DFT results

r²SCAN0 run on CuAgZnSiS4 (space group I-4) finished: theoretical band-gap energy = 3.4 eV
r2SCAN meta-GGA run on Rb2NaMgF6 (space group Fm-3m) (remark: doubtful: the average over energy may be far from the value at the Fermi level itself, and can even change the other way) finished: DOS within ~0.2 eV of E_F = 1.606 states/eV per atom
HSE06 hybrid DFT run on YSc2InN (space group P4/mmm), +1.5% uniaxial strain along [110] finished: frequency of the lowest Γ-point optical mode (negative values denote imaginary frequencies) = 113.3 cm⁻¹
HSE06 hybrid DFT run on CaAuAlSi2 (space group I-4m2) finished: DOS within ~0.2 eV of E_F = 0.174 states/eV per atom
MACE-MPA-0 (machine-learned potential) run on PtNiSi (space group P4/nmm) finished: frequency of the lowest Γ-point optical mode (negative values denote imaginary frequencies) = 87.66 cm⁻¹
DFT (PBEsol) run on CsLu2F7 (space group Cmmm) finished: static ε_r = 8
LDA+SOC run on dhcp Pd (space group P63/mmc) finished: frequency of the lowest Γ-point optical mode (negative values denote imaginary frequencies) = 60.77 cm⁻¹
PET-OMAD-S (machine-learned potential) run on Sr3In4 (space group Immm) finished: G_Hill = 19.41 GPa, Hill Young's modulus E_H = 47.29 GPa, Poisson's ratio (Hill) = 0.218, aggregate compressional wave velocity V_P = 3.187 km s⁻¹, transverse sound velocity v_t of the polycrystalline aggregate = 1.914 km s⁻¹, Debye temperature derived from elastic moduli = 197.9 K